hydroxylated m-ZrO2(-111) surface (4.5 bridging OH/nm²), reaction C4H12NOSi* + H2O → C4H13NOSi + OH* at a full inhibitor layer of bis(dimethylamino)dimethylsilane (bound by SiMe2(NMe2)2 + H* → SiC4H12N* + C2H7N; 2.3 per nm²), 1.33 nm² cell | optB88-vdW//r2SCAN+rVV10 (remark: r2SCAN+rVV10 missed its lab check on layers' densities and losses) | reaction energy (from the separated reactants to the adsorbed products) -0.26 eV | reaction energy (from the separated reactants to the separated products) 1.27 eV | desorption energy of the gaseous product 1.53 eV
aqueous half-reaction [PtCl(OH)3(H2O)2] + 2 H⁺ + 2 e⁻ ⇌ [PtCl(OH)(H2O)2] + 2 H2O | r2SCAN-D4/SMD//B3LYP-D4 with no outer waters (remark: the same calculation in ωB97M-V/SMD missed its lab check; the method's mean absolute error on like measurements is 0.26 V) | standard reduction potential vs SHE 0.82 V
cyclo-CCCHCHCHCH adsorption structure on Ru(10-15) | rev-vdW-DF2 | net Bader charge on the adsorbate -0.74 e | work function change on adsorption (one adsorbate per 1.35 nm²) -0.35 eV | highest harmonic wavenumber of the adsorbate 3073 cm-1
cubic diamond (carbon), substitutional H impurity (H_C), neutral, 1 unpaired electron, H relaxed off the site, 1e20 defects/cm³ | PBEsol (partly with r2SCAN force constants) + T-matrix and Boltzmann transport (remark: the same calculation in r2SCAN missed its lab check; leaves out scattering by the defect's spin or reorientation; from a small supercell, whose images affect the defect strongly) | mean phonon-defect scattering rate from the mass change alone (4 THz) 0.036 ns⁻¹ | mean phonon-defect scattering rate from the mass change alone (6 THz) 0.18 ns⁻¹ | mean phonon-defect scattering rate from the mass change alone (8 THz) 0.54 ns⁻¹ | mean phonon-defect scattering rate from the mass change alone (12 THz) 2.6 ns⁻¹ | mean phonon-defect scattering rate from the mass change alone (16 THz) 9.2 ns⁻¹ | mean phonon-defect scattering rate from the mass change alone (24 THz) 39 ns⁻¹
hydrogenated amorphous silicon nitride (SiN:H) with 20% H (modelled as Si44N62H26), reaction Si-N + H2S → Si-SH + H-N of one molecule with one Si-N bond, at one 1.79 Å bond picked for a low transition state, for a low product and as typical, with the attacked Si bonded to 1 H and 3 N, and the leaving N to 1 H and 2 Si at angles of 109° and 136° to the bond, before the molecule comes | r2SCAN+rVV10 (remark: the glass is a bond-switching model) | Bader charge of the attacked Si 3.00 e | Bader charge of the leaving N -1.95 e
antipolar orthorhombic (Pbca) ZrO2 with Sc on 6.25% of the cation sites and Ta on 6.25% of the cation sites, stress-free, one quasi-random Zr28Sc2Ta2O64 cell | LDA (remark: not checked against measurements) | calculated band gap (counting any defect levels) 3.61 eV
bare Cu(111) surface, P atom (bonded to 3 C, and to Cu of the surface) of intact adsorbed PMe3, coverage 1.14 per nm² | RPBE ΔSCF on r2SCAN+rVV10 geometries (remark: its lab check passed, but had no case like this) | core-level P 2p3/2 binding energy (from the Fermi level, calibrated to one measured line) 130.92 eV
AlSn3Zr5 (P63/mcm), r2SCAN structure | HSE | product ρλ of resistivity and mean free path (constant mean free path, along a) 36.8 ×10⁻¹⁶ Ω m² | product ρλ of resistivity and mean free path (constant mean free path, along c) 12.5 ×10⁻¹⁶ Ω m² | product ρλ of resistivity and mean free path (constant mean free path, from the conductivity's mean over directions) 22.3 ×10⁻¹⁶ Ω m²